DFT results

Compound; Symmetry; Method; Remark; Hole effective mass m_h* harmonically averaged over directions [m₀]
Si₆SnGe₅; P31m; DFT (PBE); doubtful: the gap is so narrow that the bands may be inverted; 0.158